First-principles data

potassium praseodymium chloride K2PrCl5 (space group Pnma, no. 62)
functional: r2SCAN+rVV10
field gradient Vzz (K): 0.87 ×10²¹ V/m²
field gradient's asymmetry (K): 0.94
quadrupole coupling size (K): 1.28 MHz
highest NQR line (K): 0.725 MHz

TaRuRh2 (space group P4/mmm)
functional: r2SCAN
volume: 14.4 Å³/atom

ZrSi2 (space group Fddd)
functional: r2SCAN
mean interband ε2 from 800 to 2500 nm: 22

yttrium iridium platinum germanide Y2IrPt3Ge4 (space group P-4m2, no. 115)
functional: r2SCAN
elastic constant (C11): 204 GPa
elastic constant (C12): 119 GPa
elastic constant (C13): 138 GPa
elastic constant (C33): 204 GPa
elastic constant (C44): 52.6 GPa
elastic constant (C66): 76.8 GPa

Mg4Al5 (space group P63/mmc)
functional: r2SCAN
states at the Fermi level per eV per atom of its element (Al 3p): 0.34

Sc5Au4Sn (space group P4/mmm)
functional: r2SCAN
magnetisation: 0.018 T
spin polarisation at Fermi level: 16 %

C20H20Cl2N2O4 (space group P-1, no. 2)
functional: r2SCAN+rVV10
elastic constant (C11): 24.5 GPa
elastic constant (C12): 11.3 GPa
elastic constant (C13): 14.9 GPa
elastic constant (C22): 19.6 GPa
elastic constant (C23): 9.4 GPa
elastic constant (C33): 22.2 GPa

barium platinum arsenide BaPt3As (space group Cmcm, no. 63)
functional: r2SCAN
electrons per atom (filled shells, As 4p): 3.6
band centre from the Fermi level (filled shells, As 4p): -4.85 eV

C13H13NO5 (space group Pc, no. 7)
functional: r2SCAN+rVV10
mean Bader basin volume (C): 9.8 Å³
mean Bader basin volume (H): 4.8 Å³
mean Bader basin volume (O): 17.4 Å³
mean Bader basin volume (N): 10.5 Å³

ZrRh5P (space group P4/mmm)
functional: r2SCAN
states at the Fermi level per eV per atom of its element (Zr 4d): 0.19
states at the Fermi level per eV per atom of its element (Rh 4d): 0.60
states at the Fermi level per eV per atom of its element (P 3p): 0.10

chromium vanadium oxide CrV2O7 (space group Pa-3, no. 205)
functional: r2SCAN+U
other spins edge below the valence band top: 0.62 eV
other spins edge above the conduction band bottom: 1.27 eV

francium uranium chloride Fr3UCl6 (space group P21/c, no. 14)
functional: r2SCAN+U
other spins edge below the valence band top: 3.35 eV
other spins edge above the conduction band bottom: 0.05 eV

thallium lead beryllium chloride Tl2PbBeCl6 (space group R3, no. 146)
functional: r2SCAN+rVV10 shifted to the HSE06 gap
refractive index at 589 nm (across c): 1.95
refractive index at 589 nm (along c): 1.89

BaFe2H6 (space group P6/mmm)
functional: r2SCAN
permittivity at 633 nm (ε1): 2.7
permittivity at 633 nm (ε2): 4.8

titanium gallium antimonide TiGaSb (space group P4/nmm, no. 129)
functional: r2SCAN
states at the Fermi level: 0.71 per eV per atom

Ca2LaPd9 (space group R-3m)
functional: r2SCAN
field gradient Vzz (Ca): 0.43 ×10²¹ V/m²
field gradient's asymmetry (Ca): 0.00
quadrupole coupling size (Ca): 0.426 MHz
highest NQR line (Ca): 0.091 MHz
field gradient Vzz (La): 11.5 ×10²¹ V/m²
field gradient's asymmetry (La): 0.00